Simulation summary

H interstitial (H_i) near the interface, nitrided SiO2 on 4H-SiC polar faces, in a-SiO2 at a distance of 1.1 Å from interface 1, where the 4H-SiC (0001) Si face meets nitrided SiO2, attached to 1 C when q = +2 and 1 Si when q = -1 by TASK (remark: one site in one model; shallow levels aren't counted) → equilibrium defect charge at E_F − E_V = 0, referenced to the 4H-SiC valence band 1 e, most stable charge state when E_F lies at the CBM of 4H-SiC -1 e